r²SCAN gives the (10-12) facet of Ca5La (#187) a surface energy of 0.6 J m⁻².